DFT results

* Gd2GaAlO6 in P21/c: HSE06, of the electrons alone, at long wavelengths birefringence δ 0.028, refractive index 2.003
* olivine-type GaYCaO4 in #62: DFT-r2SCAN crystallographic density Dx 4.43 g/cm3, ΔE vs. competing phases -16 meV atom⁻¹, cohesive energy Ec 6.02 eV atom⁻¹
* orthorhombic Cd(HF)F2·H2O in #36: HSE06+D3 total magnetic moment per atom 0.0 μB per atom
* tetragonal Ru2CsSb2 in #139: DFT-r2SCAN incompressibility 37 GPa
* trigonal AuMgTe2 in #164: r²SCAN+rVV10 V/N 30 A^3/atom
* monoclinic W2Bi4TeO15 in #15: r²SCAN+U G 48 GPa, modulus of elasticity 120 GPa
* rhombohedral Hf11Sc3C13 in #166: DFT-PBEsol crystallographic density Dx 10.90 g/cm3, ΔE vs. competing phases 38 meV atom⁻¹, N(EF) 0.29 per eV per atom
* monoclinic MoNb4O13 in #6: DFT-r2SCAN crystallographic density Dx 4.40 g/cm3, ΔE vs. competing phases 42 meV atom⁻¹, cohesive energy Ec 6.47 eV atom⁻¹
* trigonal PaInRa2O6 in #164: DFT-r2SCAN total magnetic moment per atom 0.0 μB per atom
* monoclinic In2P3N7 in #15: DFT-HSE06 theoretical Eg (direct) 2.47 eV, theoretical fundamental gap including spin–orbit effects 2.29 eV
* trigonal Zn11I2O18 in #147: DFT-r2SCAN G 28 GPa, modulus of elasticity 78 GPa
* (301) orthorhombic Li3SbSe4 surface in #33: r²SCAN+rVV10 surface energy σ 0.4 J m-2
* Al2TeSe2 in Cc: r²SCAN+rVV10 V/N 27 A^3/atom
* (100) rutile HfO2 surface in #136: DFT-r2SCAN surface energy σ 1.5 J m-2
* rhombohedral CuNi4Hf in #160: DFT-r2SCAN crystallographic density Dx 10.82 g/cm3, ΔE vs. competing phases 76 meV atom⁻¹, cohesive energy Ec 5.08 eV atom⁻¹, N(EF) 0.67 per eV per atom
* monoclinic BeAg24Sr7F48 in #8: DFT-r2SCAN theoretical E_gap 0.0 eV